At the ωB97X-D3(BJ) level, WOCl<sub>4</sub> + In(CH<sub>3</sub>)<sub>3</sub> → WO(CH<sub>3</sub>)Cl<sub>3</sub> + In(CH<sub>3</sub>)<sub>2</sub>Cl (gas-phase ligand exchange) shows a molar entropy of the transition structure for elementary step 2 of 2 on the singlet PES relative to the separated reactants (298 K, 1 bar) of -191.2 J/(mol K) and a ZPE correction to the TS enthalpy relative to the isolated reactants (singlet surface, step 2 of 2) of 8.3 kJ mol⁻¹.
At the ωB97X-D3(BJ) level, the gas-phase ligand exchange NbH3Cp2 + AlH3 → NbH4Cp + AlH2Cp shows a molar entropy of the transition structure for elementary step 1 of 2 on the singlet PES relative to the separated reactants (298 K, 1 bar) of -148.1 J/(mol K) and a ZPE correction to the TS enthalpy relative to the isolated reactants (singlet surface, step 1 of 2) of 9.1 kJ mol⁻¹.